First-principles data

* clean W(110) surface, reaction SiMe2(nBu)(NMe2) → SiMe2(nBu)* + NMe2* (SiMe2(nBu)(NMe2) = butyl(dimethylamino)dimethylsilane), lateral cell area 1.13 nm², under 10 Pa of gas: transition-state theory on rev-vdW-DF2//r²SCAN+rVV10 (remark: this method missed its lab check on sticking probabilities; a lower path may exist; crowded by its periodic images; with estimated vibrations) log10 k$_{fwd}$ (k$_{fwd}$ in s⁻¹, adsorbed reactant) at 250 °C 7.0
* amorphous InGaZnO4 with 6.9 OH per nm², surface In atom (bonded to 5 O, and to Cl of the adsorbate; 1.2 Å below the adsorbate-free surface's top heavy atom) beside intact adsorbed TaCl5, coverage 0.86 per nm²: PBEsol ΔSCF on r²SCAN+rVV10 geometries (remark: its lab check passed, but had no case like this; one small patch, and a learned potential made the glass; the surface is metastable, as it has a lower form; at best metastable, as a reacted form is lower; a bond of the surface opens) In 3d5/2 core-level shift with respect to the substrate line 0.45 eV